Computed values

Task: estimate the r2SCAN+U result for MnScF6 [C2/c].
Answer: ρ 2.38 g/cm³ and formation energy with respect to competing phases 47 meV per atom

Task: estimate the DFT-r2SCAN result for La3Ni5Zn4 [Cm].
Answer: ρ 8.04 g/cm³, crystal binding energy relative to isolated atoms 3.71 eV per atom and DOS at the Fermi level 0.59 per eV per atom